First-principles data

When an O vacancy near the interface of amorphous SiO₂ on monolayer MoS₂ (8.0 Å into the amorphous SiO2 from interface 1, total charge 0, reaction: Si-Si + H2 → Si-H + H-Si) is calculated with HSE06+D3(BJ) (remark: one path at one site in one model; may include a change elsewhere in the stack; not checked against measurements), the initial-state energy, EIS, with the lone neutral site and H₂ in the gas phase as the energy zero is 0.12 eV, the energy at the top of the minimum-energy path relative to the unreacted neutral site and isolated H₂ is 2.25 eV and the final-state energy, EFS, with the bare neutral site and H₂ in the gas phase as the energy zero is -0.86 eV.

When oxygen vacancy near the SiO₂/GaN(11̄00) interface (0.7 Å into the amorphous SiO2 from interface 1, total charge 0, reaction: the O vacancy + H2 → 2 H on its cations) is calculated with HSE06 (remark: one path at one site in one model; an end point may not be fully relaxed; the path dips below its start; not checked against measurements), the initial-state energy, EIS, with the lone neutral site and H₂ in the gas phase as the energy zero is 0.37 eV.